First-principles data

- (CH4)(S8)2 in P-4: r²SCAN+rVV10 bulk modulus 9 GPa
- Ca2ZnGa in P21/m: r²SCAN bulk modulus 37 GPa
- NbRhSn in F-43m: r²SCAN bulk modulus 170 GPa
- CsCu3Sc12Ge3Te12 in P-62m: r²SCAN bulk modulus 30 GPa
- CuAlSeS in I212121: r²SCAN+rVV10 bulk modulus 83 GPa
- Hf2PtAuAlN in P3m1: r²SCAN bulk modulus 160 GPa
- ZrGeO4 in I41/amd: r²SCAN bulk modulus 212 GPa; vs experiment: ZrGeO4 (I41/a): bulk modulus 238 GPa
- Rh2In3 in P-3m1: PBEsol bulk modulus 132 GPa
- RbAgZrSeS2 in Pnma: r²SCAN bulk modulus 35 GPa
- Ce2HfN3 in P-3m1: r²SCAN bulk modulus 169 GPa
- Sr6Mn2Fe2O13 in Cmmm: r²SCAN+U bulk modulus 134 GPa
- AgSbO3 in F-43m: r²SCAN bulk modulus 150 GPa
- Ba2Y2Ni4Ir3 in C2/m: r²SCAN bulk modulus 39 GPa
- BeGa2SiN4 in Pc: r²SCAN bulk modulus 216 GPa
- Sr5Co16Si8 in Cmmm: r²SCAN bulk modulus 34 GPa
- Zr6Pb3C4 in P-6m2: r²SCAN bulk modulus 113 GPa
- PdTi8Ge4Te8 in R-3m: r²SCAN bulk modulus 61 GPa
- CsBa2BiI2 in P-3m1: r²SCAN+rVV10 bulk modulus 18 GPa
- Sc6AgPb in P-6m2: r²SCAN bulk modulus 68 GPa
- AlPoI in P21/c: r²SCAN+rVV10 bulk modulus 17 GPa
- Sr23HgSi8O40 in P2: r²SCAN bulk modulus 60 GPa
- Y5Ir3 in P4/ncc: r²SCAN bulk modulus 89 GPa
- MgAu3 in I4/mmm: r²SCAN bulk modulus 127 GPa
- Zn6Ga5SbSe16 in P-4: r²SCAN+rVV10 bulk modulus 47 GPa